Calculated properties

HSE06@PBE predicts that the (010) face of Ta$_{2}$O$_{5}$ (tantalum oxide) [Pmmn] (film 19.5 angstroms in thickness) has an IP of 6.8 eV.
PBEsol predicts that the (010) face of ordered Ga$_{0.5}$Al$_{0.5}$N [Pmc2$_{1}$] (film 10.9 angstroms in thickness) has an IP of 5.9 eV.
PBE gives the (010) face of TiSi (titanium silicide) [Cmmm] (film 8.2 angstroms in thickness) a density of states N(E) averaged over approximately E$_{F}$ ± 0.2 eV of 0.875 states/eV per atom.
MACE-MPA-0+D3(BJ) (machine-learned potential) predicts that BiSb3Te6 [Cm] has an atomic volume of 32 Å^3/atom.
EAM (force field) gives intermetallic CoAg [P4/nmm] (remark: without LO-TO splitting) a top zone-centre optical mode of 257 cm^-1.
PET-OMAD-S (machine-learned potential) gives the (100) face of PtPdSi (platinum palladium silicide) [I-4m2] (film 10.1 angstroms in thickness) (remark: doubtful) a γ$_{surf}$ of 1.5 J/m2.
PBE+D3(BJ) gives In replacing Ge (In$_\text{Ge}$) (next to 6 Se) in GeSSe [P-3m1] (12.5% In-doped) a density of states N(E) averaged over approximately E$_{F}$ ± 0.4 eV of 0.246 states/eV per atom.
PBEsol gives a neutral K-site vacancy (V$_\text{K}$) in intermetallic KPb$_{2}$ [Fd-3m] (24-site supercell, μ_K at the K-rich limit) a formation energy of 1.9 eV.
SevenNet-0 (machine-learned potential) predicts that the (11-20) face of WC-type MoN [P-6m2] (film 10.1 angstroms in thickness) has a γ$_{surf}$ of 1.2 J/m2.
rev-vdW-DF2 predicts that intermetallic Ag$_{5}$CuSn$_{2}$ [Pm] has a density of states N(E) averaged over approximately E$_{F}$ ± 0.4 eV of 0.263 states/eV per atom.
PBEsol predicts that Li2ClF [P4/mmm] has an atomic volume of 13 Å^3/atom.
HSE03 predicts that TiSiO$_{4}$ [Cmmm] has a computed energy gap of 2.4 eV.
LDA gives the (0001) face of hcp Au (film 7.3 angstroms in thickness) a density of states N(E) averaged over approximately E$_{F}$ ± 0.2 eV of 0.326 states/eV per atom.
PBEsol gives the (11-20) face of InBP$_{2}$ [R3m] (film 5.4 angstroms in thickness) a conduction band minimum below the vacuum level of 4.1 eV.
PBEsol predicts that Al replacing Mg (Al$_\text{Mg}$) in chalcopyrite MgSnAs$_{2}$ [I-42d] (1 of 8 replaced) has a computed maximum gap around the Fermi energy of 0.285 eV and a computed E$_{LUMO}$ − E$_{HOMO}$ of 0.000 eV.
PBEsol gives In$_{2}$Te$_{5}$ (indium telluride) [I4/m] a formation energy of -0.2 eV per atom. When In2Te5 (phase not stated) is measured, the formation enthalpy is -0.2596 eV/atom (298.15 K).
r2SCAN predicts that the (010) face of PtPdGeSi [P2$_{1}$/m] (film 3.6 angstroms in thickness) (remark: doubtful: it includes the strain energy of another functional's geometry) has a γ$_{surf}$ of 1.0 J/m2.
HSE06@PBE gives Al3PAs2 [I-4m2] a computed maximum gap around the Fermi energy of 2.112 eV and a computed E$_{LUMO}$ − E$_{HOMO}$ of 2.112 eV.
PBEsol gives KHgAs (potassium mercury arsenide) [P6$_{3}$/mmc] a formation energy of -0.4 eV per atom.
HSE06@PBE gives the (11-20) face of KTlBr$_{2}$ (potassium thallium bromide) [P-3m1] (film 9.0 angstroms in thickness) an IP of 6.1 eV.
PBE gives the (001) face of MgSnO$_{3}$ (magnesium tin oxide) [C2/m] (film 12.0 angstroms in thickness) a conduction band minimum below the vacuum level of 5.3 eV.
r2SCAN gives Zn replacing Co (Zn$_\text{Co}$) in CoWP (cobalt tungsten phosphide) [Pnma] (1 of 8 replaced) (remark: doubtful: it includes the strain energy of another functional's geometry) a ΔE$_{sub}$ of 2.5 eV.
r2SCAN predicts that the (110) face of intermetallic Ru$_{2}$PtCoAl$_{2}$ [P4mm] (film 8.2 angstroms in thickness) has a density of states N(E) averaged over approximately E$_{F}$ ± 0.2 eV of 0.577 states/eV per atom, a spin polarization near E$_{F}$ of -2.17 % and a maximum site-projected spin moment of 1.840 Bohr magnetons.
PBE+D3 gives Ga3N2As [I-4m2] (remark: doubtful: it includes the strain energy of another functional's geometry) a formation energy of -0.2 eV per atom.